Computed values

At the HSE06 level, CuGePS (R3m) shows a frequency of the highest optical mode at Γ calculated with the HSE06 hybrid functional, neglecting LO–TO splitting of 426 cm⁻¹, a maximum IR mode intensity calculated with HSE06 of 383 km/mol per formula unit, a summed intensity of all IR-active modes per unit volume with the HSE06 hybrid functional of 9.60 km/mol per Å³, a HSE06 IR intensity ratio I_max/ΣI of 53 % and a strongest IR-active phonon frequency from the HSE06 hybrid functional of 361 cm⁻¹.
According to HSE06, Zr3SiO8 (I-42m, no. 121) has a frequency of the highest optical mode at Γ calculated with the HSE06 hybrid functional, neglecting LO–TO splitting of 853 cm⁻¹, a maximum IR mode intensity calculated with HSE06 of 4552 km/mol per formula unit, a summed intensity of all IR-active modes per unit volume with the HSE06 hybrid functional of 108.45 km/mol per Å³, a HSE06 IR intensity ratio I_max/ΣI of 33 % and a strongest IR-active phonon frequency from the HSE06 hybrid functional of 580 cm⁻¹.